At the rev-vdW-DF2 level, an isolated sheet of ordered Sn<sub>0.5</sub>Ge<sub>0.5</sub>Se [#26] (2 monolayers) (remark: doubtful) shows a conduction band minimum below the vacuum level of 4.16 eV.
According to MS2, Ag<sub>3</sub>Sn [#166] has a density of states within about 0.4 eV of the Fermi energy of 0.315 states/eV per atom.
According to PBEsol, a neutral Ti-on-Hf antisite in HfTi2 [P-3m1] (24-atom cell) (remark: doubtful: the average over energy may be far from the value at the Fermi level itself, and can even change the other way) has a density of states within about 0.4 eV of the Fermi energy of 1.179 states/eV per atom.
At the HSE06 level, a neutral O monovacancy in spherocobaltite (cobalt(II) carbonate) (40 atoms per supercell) shows a computed ε(lowest unoccupied) − ε(highest occupied) of 3.669 eV, a total spin moment per cell of 0.000 Bohr magnetons and a maximum local spin moment of 2.654 Bohr magnetons.